{"compound": "HfCoPdAl", "space_group": "F-43m, No. 216", "method": "r²SCAN", "mean Bader charge on hafnium atoms [e]": 1.60, "mean Bader charge on cobalt atoms [e]": -0.93, "mean Bader charge on palladium atoms [e]": -1.91, "mean Bader charge on aluminum atoms [e]": 1.23}
{"compound": "Ta3V8Mo", "space_group": "P3m1, No. 156", "method": "r²SCAN", "mean Bader charge on tantalum atoms [e]": 0.28, "mean Bader charge on vanadium atoms [e]": -0.04, "mean Bader charge on molybdenum atoms [e]": -0.49}
{"compound": "CsTlRuF6", "space_group": "Imm2", "method": "r²SCAN", "mean Bader charge on cesium atoms [e]": 0.95, "mean Bader charge on thallium atoms [e]": 0.88, "mean Bader charge on ruthenium atoms [e]": 2.19, "mean Bader charge on fluorine atoms [e]": -0.67}
{"compound": "RbGaH2", "space_group": "Pnma, No. 62", "method": "r²SCAN", "mean Bader charge on rubidium atoms [e]": 0.81, "mean Bader charge on gallium atoms [e]": 0.27, "mean Bader charge on hydrogen atoms [e]": -0.54}